First-principles data

| Crystal | System | Theory | Remark | Core-hole screening contribution to the Zn 2p3/2 BE shift relative to the substrate signal [eV] |
|---|---|---|---|---|
| hydroxylated wurtzite ZnO(0001), with 5.6 bridging OH per nm² | surface Zn atom (bonded to 4 O; 1.2 Å below the adsorbate-free surface's top heavy atom; one of 3 alike) beside reacted SiCl4 (split into Cl3Si (on O) and Cl (on Zn)), coverage 0.92 per nm² | r2SCAN ΔSCF on r2SCAN+rVV10 geometries | its lab check passed, but had no case like this; the slab has an unscreened polarization field; other products may be lower | 0.21 |